DFT results

Calculations on the (101) facet of FGaO (space group P4$_{1}$2$_{1}$2) with r2SCAN yield a surface energy of 0.91 J/m2.
With r2SCAN, we obtain for the (110) facet of Mg$_{2}$PPd$_{6}$ (space group Immm) a surface energy of 1.36 J/m2.